B2GP-PLYP-D3(BJ)//ωB97X-D3(BJ) predicts that the gas-phase dissociative ionization e⁻ + SiBr(NMe2)3 → Si(NMe2)3 + Br⁺ + 2 e⁻ (remark: not checked against measurements) has a thermochemical reaction threshold ΔE(0 K) of 16.03 eV.

ωB97M-V//ωB97X-D3(BJ) gives the SH⁺ + As + 2e⁻ fragmentation channel of gas-phase As(SH) under electron ionization (remark: not checked against measurements) a thermochemical reaction threshold ΔE(0 K) of 12.89 eV.

ωB97M-V//ωB97X-D3(BJ) gives the gas-phase dissociative ionization e⁻ + Ga(C5Me5)Me → Ga(C5Me5)⁺ + CH3 + 2 e⁻ (remark: not checked against measurements; a structure keeps a stray imaginary mode) a thermochemical reaction threshold ΔE(0 K) of 7.51 eV.

PBE0-D3(BJ)//ωB97X-D3(BJ) gives electron-impact cracking of InH2F gas to InH2⁺ + F + 2e⁻ (remark: not checked against measurements) a thermochemical reaction threshold ΔE(0 K) of 11.64 eV.

r2SCAN-D4//ωB97X-D3(BJ) gives electron-impact ion-pair formation from gas-phase GeH2(SiH3) giving rearranged GeH(SiH3)⁺ and H⁻ (remark: not checked against measurements) a thermochemical reaction threshold ΔE(0 K) of 10.01 eV.

PBE0-D3(BJ)//ωB97X-D3(BJ) predicts that the gas-phase dissociative electron attachment e⁻ + ReO3(OMe) → ReO2(OMe)⁻ + O (remark: not checked against measurements) has a thermochemical reaction threshold ΔE(0 K) of 4.24 eV.

CCSD(T)//ωB97X-D3(BJ) predicts that gas-phase dissociative attachment (e + SiF(OSiH3) → SiH3O + SiF⁻) (remark: not checked against measurements) has a thermochemical reaction threshold ΔE(0 K) of 4.91 eV.

PBE0-D3(BJ)//ωB97X-D3(BJ) predicts that dissociative ionization of gaseous GeH(OH) by electron impact to give GeH + OH⁺ + 2 e⁻ (remark: not checked against measurements) has a thermochemical reaction threshold ΔE(0 K) of 17.12 eV.